At the PET-OMat-S (machine-learned potential) level, monoclinic FeCuTi4Si4 (iron copper titanium silicide) (Cm) shows a shear sound speed (polycrystalline) of 3.790 km/s and a θD^el of 520.0 K.
According to PBEsol, monoclinic Cr2Ag2SbS6 (C2/m) has a shear sound speed (polycrystalline) of 1.820 km/s and a θD^el of 218.6 K.
According to PBEsol, monoclinic BeZnTe2 (beryllium zinc telluride) (Cm) has a shear sound speed (polycrystalline) of 2.375 km/s and a θD^el of 269.6 K.
At the PET-MAD-S 1.6 (machine-learned potential) level, monoclinic intermetallic Sc4CuAu3Ga4 (Pm) shows a shear sound speed (polycrystalline) of 2.122 km/s and a θD^el of 271.0 K.